{"compound": "ZrIr2Zn", "space_group": "P4/mmm, no. 123", "system": "under biaxial strain of -1.5% in the (110) plane", "method": "r²SCAN", "atomic volume [Å³/atom]": 15.2}
{"compound": "YSc2Au3", "space_group": "P4/mmm, no. 123", "method": "DFT-LDA", "atomic volume [Å³/atom]": 19.0}
{"compound": "ScAg2GaS4", "space_group": "I-4, no. 82", "method": "HSE12s", "calculated energy gap [eV]": 3.11}
{"compound": "MnCu2SiS4", "space_group": "Pmn21", "method": "HSE", "atomic volume [Å³/atom]": 18.9}